{"compound": "Mg2Ti2Cu2O", "space_group": "I4/mmm", "method": "DFT-r2SCAN", "ρ_calc [g/cm3]": 4.37, "E_coh [eV per atom]": 4.02, "Fermi-level density of states [per eV per atom]": 0.67}
{"compound": "PdBi2/1L HfSe2 contact", "method": "r2SCAN+rVV10 with HSE06 band edges", "remark": "this method failed a lab check: a barrier's change between two contacts, against spectra", "Ec − EF at the interface [eV]": 0.204, "EF − Ev at the interface [eV]": 0.932}